DFT results

crystal	space group	case	functional	remark	ΔEf [eV]
Al2GaIn2P5	Cm, monoclinic	neutral Al-site vacancy (V_Al) (site 2 of 2), 30-atom cell, chemical potentials of the pure elements	MACE-MPA-0 (machine-learned potential)	-	3.7
GaAlAg2Se4	I-4, tetragonal	neutral Se-site vacancy (V_Se), 40-atom cell, chemical potentials of the pure elements	PET-OMat-S (machine-learned potential)	-	2.6
Hf3TiC2N2	R3m	neutral Hf vacancy (site 3 of 3), 32-atom cell, from the pure elements	LDA	doubtful: it includes the strain energy of another functional's geometry	6.2
delafossite copper indium oxide	R-3m, rhombohedral	neutral O-site vacancy (V_O), 28-atom cell, chemical potentials of the pure elements	MACE-MPA-0 (machine-learned potential)	-	4.2
Al2CuAuO4	P-6m2, hexagonal	neutral O-site vacancy (V_O) (next to 3 Al and 1 Cu), 32-atom cell, chemical potentials of the pure elements	r²SCAN+rVV10	-	6.2
ordered W0.5Mo0.5Te2	P-6m2, hexagonal	neutral Cu interstitial (Cu_i), 24-atom cell, chemical potentials of the pure elements	optB88-vdW	doubtful: it includes the strain energy of another functional's geometry	2.0
InPdLi2	F-43m, cubic	neutral In antisite on the Li site (In_Li) (next to 4 In and 4 Li), 32-atom cell, chemical potentials of the pure elements	PBE	-	0.5
CsBC7	Amm2, orthorhombic	neutral B-site vacancy (V_B), 36-atom cell, chemical potentials of the pure elements	WC	doubtful: it includes the strain energy of another functional's geometry	6.6
InGaAl2N4	Pm	neutral Al-on-Ga antisite, 32-atom cell, from the pure elements	MACE-MPA-0 (machine-learned potential)	-	-1.8
Zn4TeSe2S	P-42m	neutral S-on-Se antisite, 32-atom cell, from the pure elements	PET-OMAD-S (machine-learned potential)	-	-0.2
fluorite-type cobalt disilicide	Fm-3m, cubic	neutral Co self-interstitial (Co_i), supercell of 24 atoms, under silicon-rich conditions	PET-OMAD-S (machine-learned potential)	-	0.9
GaAl3O6	R3	neutral Ga vacancy, 40-atom cell, from the pure elements	SevenNet-0 (machine-learned potential)	-	8.1
Hf2ZrNbO8	Amm2	neutral Hf vacancy, 24-atom cell, from the pure elements	PBEsol	-	9.2
ordered Sn1.5Si1.5N4	Pm, monoclinic	neutral Si antisite on the Sn site (Si_Sn) (site 2 of 3), 28-atom cell, chemical potentials of the pure elements	PBEsol	-	-3.9
IIr2La2	#194	neutral Ir on the I site, 30-atom supercell, referenced to the pure elements	PBE	-	3.0
ordered Si0.5Ge0.5	I-4m2, tetragonal	neutral Si antisite on the Ge site (Si_Ge) (next to 2 Ge and 2 Si), 30-atom supercell at -0.8% equibiaxial strain parallel to (001), Ge-rich growth conditions	PBEsol	-	-0.1
Al4GaAs3Sb2	Cm, monoclinic	neutral Al self-interstitial (Al_i), 30-atom cell, chemical potentials of the pure elements	PBE+D3	doubtful: it includes the strain energy of another functional's geometry	2.5
ordered Sc0.625Al0.375N	P-6m2, hexagonal	neutral Al antisite on the Sc site (Al_Sc) (site 3 of 3), 48-atom cell, chemical potentials of the pure elements	r2SCAN	-	0.6
MgSiO3	R32	neutral Mg-on-Si antisite, 40-atom cell, from the pure elements	r2SCAN	doubtful: it includes the strain energy of another functional's geometry	4.2
MoSiC2	P63mc, hexagonal	neutral C self-interstitial (C_i), 32-atom cell, chemical potentials of the pure elements	PBE	-	2.0
TiHfPb2O6	P4mm, tetragonal	neutral O-site vacancy (V_O) (next to 1 Hf and 1 Ti), 30-atom cell, chemical potentials of the pure elements	SevenNet-l3i5 (machine-learned potential)	-	5.3
HfCo2	Fd-3m	neutral Co-on-Hf antisite, 24-atom cell, Hf-rich	PBE+rVV10L	doubtful: it includes the strain energy of another functional's geometry	1.5
GaIn5P6	P-4m2, tetragonal	neutral In-site vacancy (V_In) (site 3 of 3), 24-atom cell, chemical potentials of the pure elements	r2SCAN	doubtful: it includes the strain energy of another functional's geometry	4.7
pyrite-type PtSb2	Pa-3	neutral Sb interstitial, 48-atom cell, Sb-rich	PBE	-	3.9